CH₃C(O)N on the (111) surface of nickel
functional: rev-vdW-DF2
shortest bond from adsorbate N to surface Ni: 1.88 Å
shortest bond from adsorbate O to surface Ni: 2.01 Å
longest C-H bond length within the adsorbate: 1.10 Å
C-C bond length within the adsorbate: 1.50 Å
C-N bond length within the adsorbate: 1.36 Å
C-O bond length within the adsorbate: 1.27 Å

N₂/NiAl(110) adsorption system with a bare substrate, coverage 1.08 per nm², intact
functional: vdW-DF2
shortest bond from adsorbate N to surface Ni: 1.95 Å